DFT results

BiMg4Ni in C2/c was studied in r²SCAN, where its mean atomic volume equals 22.3 Å3/atom.
AlC2Ta2Ti in P6_3/mmc was studied in r²SCAN, where its mean atomic volume equals 12.9 Å3/atom.